rev-vdW-DF2//r2SCAN+rVV10 predicts that the reaction H* + Br* → HBr(g) (recombinative desorption) at the two atoms of one dimer (Ge-H and Sn-Br) on otherwise bare Ge(001)-(2×1) (2.56 nm² cell) (remark: r2SCAN+rVV10 missed its lab check on barriers; a lower path may exist; other bonds change too; the saddle covers only part of the step; the saddle may be that of another motion) has an activation energy E<sub>a</sub> of 1.61 eV, a backward barrier from an intermediate of 1.64 eV and an E<sub>a</sub>,overall incl. desorption (largest energy increase from any state to a later one) of 1.64 eV. r2SCAN+rVV10 predicts that the reaction O-H* + ZrCp(NMe2)3 → O-Zr(C5H5)(NMe2)2* + HNMe2 (first ligand exchange) on hydroxylated m-HfO<sub>2</sub> ((-111)) with surface densities of 2.3 terminal OH, 2.3 bridging OH and 2.3 H<sub>2</sub>O per nm² (1.31 nm² cell) (remark: this method missed its lab check on barriers) has an activation energy from the adsorbed state of 0.20 eV, an E<sub>TS</sub> − E(separated reactants) of -0.91 eV and an E<sub>a</sub>,rev (from adsorbed products) of 0.40 eV. rev-vdW-DF2//r2SCAN+rVV10 predicts that the etch step (*Ge)(*GeF)(*Si)SiF + F(g) → (*Ge)(*GeF)SiF2 + *Si• (F• breaking the Si-Si back bond) on Si0.5Ge0.5(100)-(2×1), with one F on each dimer atom (at a site where one Si atom starts bonded to F at 1.59, Si at 2.36, Ge at 2.39, Ge at 2.47 Å, 1.22 nm² cell) (remark: r2SCAN+rVV10 missed its lab check on barriers; a barrierless path may exist; its electronic state is in doubt; one random arrangement of the alloy; semilocal DFT tends to lower or remove radicals' barriers; the etchant has already bound at the start; the saddle may be that of another motion) has an energy barrier from the start of the reaction path of 0.25 eV and an E<sub>TS</sub> − E<sub>separated</sub> reactants of -3.19 eV. HSE06-D3(BJ)//r2SCAN+rVV10 predicts that the etch step (*O)Si(OH)3 + H2O(g) → *OH + Si(OH)4(g) (H2O breaking the last Si-O back bond; once the site has reacted with 2 H2O) on NH<sub>2</sub>/OH/NH-terminated a-Si<sub>2</sub>N<sub>2</sub>O (1.7, 3.4 and 3.4 groups/nm², respectively) (at the Si that starts bonded to O at 1.62, O at 1.62, O at 1.63 and O at 1.63 Å, whose 1.62 Å bond breaks, 1.18 nm² cell) (remark: r2SCAN+rVV10 missed its lab check on barriers; its edge-sharing tetrahedra may be unusually reactive; one patch of a glass that a learned potential made; one site of one small amorphous model; the surface is metastable, as it has a lower form) has an activation energy from the adsorbed state of 1.57 eV, an energy of the transition state with respect to the infinitely separated reactants of 1.03 eV and an E<sub>a</sub>,rev (from adsorbed products) of 1.17 eV. HSE06-D3(BJ)//r2SCAN+rVV10 predicts that the reaction Si-N-H* + Si2Cl6 → Si-N-Si(SiCl3)Cl2* + HCl (next cycle's ligand exchange; following N-H* + SiCl4 → N-SiCl3* + HCl and then N-SiCl3* + NH3 → N-SiCl2(NH2)* + HCl and then N-SiCl2(NH2)* + NH3 → N-SiCl(NH2)2* + HCl and then N-SiCl(NH2)2* + NH3 → N-Si(NH2)3* + HCl; the grafted Si is bonded to one NH of the surface; SiCl3 = trichlorosilyl) on β-Si3N4(0001) with 6.0 NH2 and 6.0 NH per nm² (1.50 nm² cell) (remark: r2SCAN+rVV10 missed its lab check on barriers) has an activation energy from the adsorbed state of 0.39 eV, a barrier height measured from the separated reactants of -0.77 eV, an activation barrier for the reverse reaction, starting from the adsorbed products of 0.12 eV and an overall ΔE‡ including the desorption step (greatest rise from any state to any that follows it) of 0.68 eV. HSE06-D3(BJ)//r2SCAN+rVV10 predicts that the reaction O-Zr(NMe2)3* + H2 → O-ZrH(NMe2)2* + HNMe2 (co-reactant's ligand exchange; following O-H* + Zr(NMe2)4 → O-Zr(NMe2)3* + HNMe2; the grafted Zr is bonded to one O and one OH of the surface) on α-cristobalite SiO2(101) with 4.9 single silanols per nm² (1.63 nm² cell) (remark: r2SCAN+rVV10 missed its lab check on barriers; the starting surface has a lower form) has an activation energy from the adsorbed state of 0.91 eV, a barrier height measured from the separated reactants of 0.80 eV, an activation barrier for the reverse reaction, starting from the adsorbed products of 0.60 eV and an overall ΔE‡ including the desorption step (greatest rise from any state to any that follows it) of 1.23 eV. ωB97M-V//r2SCAN+rVV10 gives the reaction O-Sn(iPr)(NMe2)2* + H2O → O-Sn(iPr)(NMe2)(OH)* + HNMe2 (co-reactant's ligand exchange; following O-H* + Sn(iPr)(NMe2)3 → O-Sn(iPr)(NMe2)2* + HNMe2; the grafted Sn is bonded to one O and two OH of the surface) on hydroxylated β-Ga2O3(010), with 5.8 terminal OH and 5.8 bridging OH per nm² (1.37 nm² cell) (remark: r2SCAN+rVV10 missed its lab check on barriers; a barrierless path may exist; a higher saddle may lie on the way; the barrier may be largely the molecule's release from another site; the reference surface relaxed to a lower form) an activation energy from the adsorbed state of 1.15 eV, an E<sub>TS</sub> − E(separated reactants) of 0.15 eV and an E<sub>a</sub>,rev (from adsorbed products) of 0.47 eV. rev-vdW-DF2//r2SCAN+rVV10 gives the reaction AsH3(g) + Cl* → AsH2* + HCl(g) (exchange with a surface group; the molecule's H atom bonds to the surface group's Cl atom, and the rest of the molecule stays on the surface) at a surface In atom at the trench's edge on otherwise clean InAs(001) with the β2(2×4) reconstruction (a neighbouring As bears H, 2.96 nm² cell) (remark: not checked against measurements; the barrier may be largely the molecule's release from another site) an activation energy from the adsorbed state of 1.25 eV, an E<sub>TS</sub> − E(separated reactants) of 0.76 eV and an E<sub>a</sub>,rev (from adsorbed products) of 0.75 eV. rev-vdW-DF2//r2SCAN+rVV10 predicts that the reaction H2O → OH* + H* (dissociative adsorption) on clean Si(100) p(2×2) with buckled dimers (1.18 nm² cell) (remark: r2SCAN+rVV10 missed its lab check on barriers; the path was followed in a higher electronic state) has an activation energy from the adsorbed state of 0.26 eV, a barrier height measured from the separated reactants of -0.55 eV and an activation barrier for the reverse reaction of 1.59 eV. RPBE//r2SCAN+rVV10 predicts that the reaction Ge-H* + Si2Cl6 → Ge-Si(SiCl3)Cl2* + HCl (ligand exchange on a hydrogen-ended surface; SiCl3 = trichlorosilyl) on Ge(111) terminated by one H atom per outermost Ge atom (1.25 nm² cell) (remark: not checked against measurements) has an activation energy from the adsorbed state of 2.42 eV, an E<sub>TS</sub> − E(separated reactants) of 2.80 eV, an E<sub>a</sub>,rev (from adsorbed products) of 1.70 eV and an E<sub>a</sub>,overall incl. desorption (largest energy increase from any state to a later one) of 2.80 eV. r2SCAN+rVV10 gives the reaction PH3(g) + Cl* → PH2* + HCl(g) (exchange with a surface group; the molecule's H atom bonds to the surface group's Cl atom, and the rest of the molecule stays on the surface) at a surface Ga atom on otherwise clean 2×2 reconstruction of the GaAs(111)A face (a neighbouring As bears H, 1.66 nm² cell) (remark: not checked against measurements; the saddle may be that of another motion) an activation energy from the adsorbed state of 1.65 eV, an E<sub>TS</sub> − E(separated reactants) of 0.93 eV, an E<sub>a</sub>,rev (from adsorbed products) of 0.16 eV and an E<sub>a</sub>,overall incl. desorption (largest energy increase from any state to a later one) of 1.93 eV. rev-vdW-DF2//r2SCAN+rVV10 gives the ligand transfer F* + Al(C2H5)3 → C2H5* + AlF(C2H5)2, which hands C2H5 to a top Zr atom (originally bonded to 5 F and 3 O) on fluorinated m-ZrO<sub>2</sub>(-111), F areal density 18.0 × 10¹⁴ cm⁻² (1.33 nm² cell) (remark: r2SCAN+rVV10 missed its lab check on barriers; a higher saddle may lie on the way; a lower path may exist; the starting site has a lower form; the surface is metastable, as it has a lower form) an activation energy from the adsorbed state of 0.40 eV, an E<sub>TS</sub> − E<sub>separated</sub> reactants of -0.35 eV and a reverse activation barrier relative to the adsorbed products of 0.86 eV. rev-vdW-DF2 on r2SCAN+rVV10 geometries predicts that the reaction As-Se + HCl → As-Cl + H-Se of one molecule with one As-Se bond in non-crystalline As<sub>2</sub>Se<sub>3</sub> (at the bond with the lowest transition state found) (remark: barely checked against measurements; a learned potential made the glass; probably about 0.2 eV too low, to judge by coupled cluster on molecules; the attacked bond doesn't fully break) has an E<sub>a</sub> (from the molecule's lowest state next to the bond) of 0.54 eV. RPBE//r2SCAN+rVV10 predicts that the ligand transfer F* + HI → I* + HF, which hands I to a top Ga atom (originally bonded to 5 F) on GaF<sub>3</sub>(01-12) at its fivefold site (2.01 nm² cell) (remark: r2SCAN+rVV10 missed its lab check on barriers; a barrierless path may exist; a lower path may exist; the saddle may be that of another motion) has an activation energy from the adsorbed state of 0.69 eV, an E<sub>TS</sub> − E<sub>separated</sub> reactants of 0.52 eV and a reverse activation barrier relative to the adsorbed products of 0.01 eV. r2SCAN+rVV10 predicts that the reaction OH* + N2H4 → NHNH2* + H2O (surface group's replacement) on bixbyite-structure In<sub>2</sub>O<sub>3</sub>(111) surface hydroxylated with 3.4 bridge-bonded OH per nm² (1.78 nm² cell) (remark: not checked against measurements; the barrier may be largely the molecule's release from another site) has an activation energy from the adsorbed state of 0.88 eV, an E<sub>TS</sub> − E(separated reactants) of -0.57 eV, an E<sub>a</sub>,rev (from adsorbed products) of 0.46 eV and an E<sub>a</sub>,overall incl. desorption (largest energy increase from any state to a later one) of 1.13 eV. RPBE//r2SCAN+rVV10 gives the reaction Ga(C2H5)3(g) → Ga(C2H5)2* + C2H5* (dissociative adsorption; Ga(C2H5)2 goes to the N atom and C2H5 to the Al atom) at two top atoms that face each other across a trough (bare Al and bare N) on bare AlN(10-10) surface (1.23 nm² cell) (remark: r2SCAN+rVV10 missed its lab check on barriers; a higher saddle may lie on the way) an activation energy from the adsorbed state of 0.18 eV, an E<sub>TS</sub> − E(separated reactants) of -0.34 eV and an activation energy of the reverse reaction of 0.36 eV. HSE06-D3(BJ)//r2SCAN+rVV10 predicts that the reaction MeOH → OMe* + H* (dissociative adsorption) on bare (10-10)-oriented wurtzite ZnO substrate (1.34 nm² cell) (remark: r2SCAN+rVV10 missed its lab check on barriers) has an activation energy from the adsorbed state of 0.61 eV, an E<sub>TS</sub> − E(separated reactants) of -0.74 eV and an activation energy of the reverse reaction of 0.22 eV. RPBE//r2SCAN+rVV10 gives the ligand transfer F* + B(CH3)3 → CH3* + BF(CH3)2, which hands CH3 to a top La atom (originally bonded to 9 F) on LaF<sub>3</sub>(0001) facet (1.33 nm² cell) (remark: r2SCAN+rVV10 missed its lab check on barriers; a higher saddle may lie on the way; a lower path may exist; the barrier may be largely the molecule's release from another site; the saddle covers only a later part of the step) an activation energy from the adsorbed state of 1.76 eV, an E<sub>TS</sub> − E<sub>separated</sub> reactants of 2.23 eV and an E<sub>a</sub>,overall (largest rise from any state to a later one, incl. desorption) of 2.23 eV. r2SCAN on r2SCAN+rVV10 geometries gives the reaction Si-O + H2 → Si-H + H-O of one molecule with one Si-O bond in non-crystalline ZrSiO<sub>4</sub> (at one 1.67 Å bond picked as typical, with the attacked Si bonded to 4 O, and the leaving O to 1 Si and 2 Zr at angles of 126° and 129° to the bond) (remark: barely checked against measurements; a learned potential made the glass; probably about 0.2 eV too low, to judge by coupled cluster on molecules; the search is unsure in glasses with a metal; includes the molecule's move from another atom, where it may react more easily) an E<sub>a</sub> (from the molecule's lowest state next to the bond) of 2.33 eV. RPBE//r2SCAN+rVV10 predicts that the etch step *WOCl2 + *Cl → WOCl3(g) (the W is an adatom, and takes Cl from the terrace) on W(110) with 5.3 Cl/nm² on the terrace (1.13 nm² cell) (remark: not checked against measurements; a higher saddle may lie on the way; the saddle may be that of another motion) has an energy barrier of 0.34 eV and a reverse activation barrier relative to the adsorbed products of 0.36 eV. ωB97M-V//r2SCAN+rVV10 predicts that the etch step PF3(g) → F (on 1 In) + PF2 (on 1 P) (PF3 breaking its P-F bond) on clean InP(110) surface (1.47 nm² cell) (remark: not checked against measurements; the saddle may be that of another motion) has an activation energy from the adsorbed state of 0.60 eV, an E<sub>TS</sub> − E<sub>separated</sub> reactants of 0.19 eV, an activation energy of the reverse reaction of 0.28 eV and an overall barrier (largest rise from any state to a later one) of 0.60 eV. ωB97M-V//r2SCAN+rVV10 gives the reaction AsH2C(CH3)3(g) + Cl* → AsHC(CH3)3* + HCl(g) (exchange with a surface group; the molecule's H atom bonds to the surface group's Cl atom, and the rest of the molecule stays on the surface) at a surface Ga atom on otherwise adsorbate-free GaSb(110) surface (a neighbouring Sb bears H, 1.58 nm² cell) (remark: not checked against measurements) an activation energy from the adsorbed state of 1.24 eV, an E<sub>TS</sub> − E(separated reactants) of -0.03 eV, an E<sub>a</sub>,rev (from adsorbed products) of 0.00 eV and an E<sub>a</sub>,overall incl. desorption (largest energy increase from any state to a later one) of 1.70 eV. r2SCAN+rVV10 predicts that the reaction Si-O + NH3 → Si-NH2 + H-O of one molecule with one Si-O bond in amorphous TiSi2O6 (at one 1.66 Å bond picked for a low transition state, with the attacked Si bonded to 4 O, and the leaving O to 1 Si and 1 Ti at an angle of 142° to the bond) (remark: barely checked against measurements; a learned potential made the glass; other bonds change too; probably about 0.2 eV too low, to judge by coupled cluster on molecules; the search is unsure in glasses with a metal; the highest of 2 saddles; next to no barrier is left with zero-point energy) has an E<sub>a</sub> (from the molecule's lowest state next to the bond) of 0.03 eV. r2SCAN+rVV10 gives the reaction Zr-O + H2 → Zr-H + H-O of one molecule with one Zr-O bond in non-crystalline Zr<sub>2</sub>Al<sub>2</sub>O<sub>7</sub> (at one 2.21 Å bond picked as typical, with the attacked Zr bonded to 7 O, and the leaving O to 2 Al and 1 Zr at angles of 97° and 139° to the bond) (remark: barely checked against measurements; a learned potential made the glass; probably about 0.2 eV too low, to judge by coupled cluster on molecules; the search is unsure in glasses with a metal; includes the molecule's move from another atom, where it may react more easily; the attacked bond doesn't fully break; a higher saddle may lie on the way) an E<sub>a</sub> (from the molecule's lowest state next to the bond) of 1.34 eV. r2SCAN+rVV10 gives the ligand transfer F* + Zn(C2H5)2 → C2H5* + ZnF(C2H5), which hands C2H5 to a top Zr atom (originally bonded to 6 F) on β-ZrF<sub>4</sub>(-111) surface (1.80 nm² cell) (remark: this method missed its lab check on barriers; a lower path may exist) an activation energy from the adsorbed state of 0.34 eV, an E<sub>TS</sub> − E<sub>separated</sub> reactants of -0.30 eV and a reverse activation barrier relative to the adsorbed products of 0.12 eV. RPBE//r2SCAN+rVV10 gives the etch step CCl4(g) → CCl3 (near the surface, with no covalent bond to it) + Cl (on 1 W), where the CCl3 is held as a cation (CCl4 breaking its C-Cl bond) on bare monoclinic WO3(001) (1.08 nm² cell) (remark: not checked against measurements; the saddle may be that of another motion) an activation energy from the adsorbed state of 1.23 eV, an E<sub>TS</sub> − E<sub>separated</sub> reactants of 1.77 eV, an activation energy of the reverse reaction of 0.14 eV and an overall barrier (largest rise from any state to a later one) of 1.77 eV. rev-vdW-DF2//r2SCAN+rVV10 predicts that the reaction Ti(NMe2)3* → Ti(NMe2)2* + NMe2* (further dissociation; following Ti(NMe2)4 → Ti(NMe2)3* + NMe2*; the grafted Ti is bonded to three Al of the surface) on bare Al(111) (1.10 nm² cell) (remark: not checked against measurements; a structure isn't fully relaxed) has an activation energy E<sub>a</sub> of 0.70 eV and an activation energy of the reverse reaction of 0.00 eV. rev-vdW-DF2//r2SCAN+rVV10 gives the reaction GaCl(g) + H* → GaHCl* (insertion in a surface bond) at a surface N atom on GaN(000-1) with adsorbed H (H on three top atoms in four, 1.05 nm² cell) (remark: not checked against measurements) an activation energy from the adsorbed state of 1.81 eV, an E<sub>TS</sub> − E(separated reactants) of 0.50 eV and an activation energy of the reverse reaction of 1.07 eV. PBE0-D3(BJ) on r2SCAN+rVV10 geometries predicts that the reaction Si-O + H2S → Si-SH + H-O of one molecule with one Si-O bond in OSG network (SiCOH) of composition Si<sub>22</sub>C<sub>22</sub>O<sub>33</sub>H<sub>66</sub> with as many CH3 groups as silicon atoms (at the bond with the lowest transition state found) (remark: barely checked against measurements; the glass is a bond-switching model; probably about 0.2 eV too low, to judge by coupled cluster on molecules) has an E<sub>a</sub> (from the molecule's lowest state next to the bond) of 1.74 eV. ωB97M-V//r2SCAN+rVV10 gives the ligand transfer Cl* + Al(CH3)3 → CH3* + AlCl(CH3)2, which hands CH3 to a top La atom (originally bonded to 8 Cl) on LaCl<sub>3</sub>(10-10) facet (1.96 nm² cell) (remark: r2SCAN+rVV10 missed its lab check on barriers; a lower path may exist) an activation energy from the adsorbed state of 1.52 eV, an E<sub>TS</sub> − E<sub>separated</sub> reactants of 0.48 eV, a reverse activation barrier relative to the adsorbed products of 0.04 eV and an E<sub>a</sub>,overall (largest rise from any state to a later one, incl. desorption) of 2.09 eV.